First-principles data

HSE06 on r2SCAN+rVV10 geometries predicts that AlN, layered hexagonal, buckling suppressed by constraint, cation-site dopants Zn (25%) and Si (25%) (stress-free, one quasi-random Al24Zn12Si12N48 cell) (remark: this method missed its lab check) has a calculated E_gap (counting any defect levels) of 2.93 eV.
HSE06-D3(BJ)//r2SCAN+rVV10 gives the reaction O-H* + O-Hf(NEtMe)3* → (O)2Hf(NEtMe)2* + HNEtMe (later ligand exchange; following O-H* + Hf(NEtMe)4 → O-Hf(NEtMe)3* + HNEtMe; the grafted Hf is bonded to one O and one OH of the surface) on α-cristobalite SiO2(101) with 4.9 single silanols per nm² (1.63 nm² cell) (remark: not checked against measurements) an energy change of reaction, final state = separated products of -0.18 eV, a ΔE_rxn (separated products, best site found) of -0.35 eV, a ΔEr to the adsorbed product state, prior to desorption of -0.40 eV and a desorption energy of the gas-phase product of 0.21 eV.
DFT (r2SCAN) predicts that an O vacancy with added H near the interface of amorphous SiO2 on amorphous InGaZnO4 (6.4 Å into the amorphous InGaZnO4 from interface 1) (remark: one site in one model; a nearby site is lower; a lower state of another sort isn't counted; a lower structure may be missing; the passivant doesn't stay bonded at the defect; includes a wider rearrangement of the stack; an unsure charge correction; not checked against measurements) has an Eb(H) referenced to H interstitial 6.0 Å inside a-InGaZnO₄, bound > 0, EF = EV of a-InGaZnO₄ of 0.74 eV and an Eb(H) referenced to H interstitial 6.0 Å inside a-InGaZnO₄, bound > 0, EF = EC of a-InGaZnO₄ of 0.74 eV.
hybrid DFT (HSE06) predicts that Nᵢ in β-Ga₂O₃ [C2/m] (charge 0, spin 1/2, about C1 symmetry, nucleus: O with 1 N at 1.32 Å and 1 Ga at 1.90 Å, 1.32 Å from the atom with the most spin) (remark: the sign means little, as η is near 1) has a ¹⁷O NQCC of 11.0 MHz and a η_EFG of 0.98.
DFT (r2SCAN) predicts that Zn solute at the (101̄2)[12̄10] symmetrical tilt grain boundary in hcp Ru (one solute atom per 0.69 nm²) (remark: not checked against measurements) has an E(solute at its most stable site on either fracture surface) − E(solute on a substitutional site in bulk Ru) of -1.72 eV.
hybrid DFT (HSE06) gives B_Ge in Ge-I (remark: this method missed its lab check) a most positive stable charge of 0.00 e and a lowest value of q among the stable charge states of -1 e.
RPBE//rev-vdW-DF2 predicts that the reaction CH3CH(CH3)O* → CH3C(CH3)O* + H* on Si-terminated C49-TiSi2(021) (axes a < c < b) (remark: not checked against measurements; the surface itself rearranges) has a ΔEr (each adsorbed species calculated separately) of 0.68 eV.
DFT (r2SCAN) gives an O atom (bonded to 1 Ga and 2 Zn; to 1 Ga and 3 Zn without the defect; 3.91 Å from the defect) at an O vacancy (charge 0; the missing O was bonded to 2 In and 2 Zn; nearest metals In at 1.8 Å, In at 2.2 Å, Zn at 2.4 Å, Zn at 3.0 Å and Zn at 3.4 Å) in a-InGaZnO (In:Ga:Zn = 1:1:4) (remark: such values missed their lab check; a learned potential made the glass; it may ionize in a larger cell) a nuclear quadrupole coupling constant C_Q of ¹⁷O of -4.07 MHz and a quadrupolar asymmetry of 0.75.
r2SCAN+rVV10 predicts that a free-standing Hf₀.₅Zr₀.₅O₂ slab (parent phase: polar orthorhombic Pca21, orientation: (101), cation layers: 8) (polar axis c, Hf and Zr in alternate planes, at -3% biaxial strain, with 1 × (OH⁻ added on the positive face and H⁺ added on the negative face) per 35 Å² cell) (remark: not checked against measurements) has a mean bond length in cation plane 1 from the P+ surface of 2.060 Å, a mean bond length in cation plane 2 from the P+ surface of 2.149 Å, a mean bond length in cation plane 3 from the P+ surface of 2.130 Å, a mean bond length in cation plane 4 from the P+ surface of 2.119 Å, a mean bond length in cation plane 5 from the P+ surface of 2.118 Å and a mean bond length in cation plane 6 from the P+ surface of 2.118 Å.
a collision-limit estimate on CCSD(T)//PBE0-D3(BJ) with Lindemann falloff gives the gas-phase reaction Al(CH3)2Cl → Al(CH3)Cl + CH3 (remark: not checked against measurements) a log10 of the upper-bound first-order rate constant (s⁻¹) at 300 °C under 100 Pa of N₂ of -13.8.
CCSD(T)//ωB97X-D3(BJ) predicts that gaseous Te(vinyl) (name: vinyltellurium) (remark: not checked against measurements) has a vertical ionisation energy (VIE) of 8.28 eV, an ionization energy (adiabatic) of 8.27 eV, an EA_vert of 1.88 eV, an adiabatic electron affinity EA_ad of 1.95 eV and a VDE (anion) of 1.94 eV.
RPBE predicts that atomic N adsorbed on θ-TaN(0001), with a full layer of NH in the places of the next N (coverage 1.12 per nm²) (remark: not checked against measurements; an idealized termination; a bond of the surface opens) has an energy of adsorption, negative when adsorption is favorable of -3.38 eV and an E_ads (vs. ½ N₂) of 1.69 eV.